Calculated properties

* gallium mononitride (GaN), Fe-for-Ga substitution, charge 0, spin 5/2, about C3v symmetry, nucleus: Ga with 4 N at 1.94 to 1.95 Å, 3.19 Å from the atom with the most spin, mean of 6 alike: hybrid DFT (HSE06) (remark: the isotropic part lacks core polarization) isotropic hyperfine parameter a(⁶⁹Ga) 6.26 MHz, Ga-69 dipolar hyperfine constant A$_{dip}$ (A∥ = A$_{iso}$ + 2A_dip) 0.94 MHz